DFT results

intermetallic MnIr<sub>4</sub> (I4/m) was studied in DFT-r2SCAN, where its net magnetic moment μ equals 0.00 Bohr magnetons per atom.
Within r2SCAN+rVV10, Na<sub>3</sub>Ba<sub>2</sub>SrAs<sub>2</sub>P (Amm2) is found to have an effective mass of electrons along the crystallographic a axis of 0.25 m_0, an electron effective mass along the b axis of 0.66 m_0 and an electron mass parallel to the c-axis of 0.80 m_0.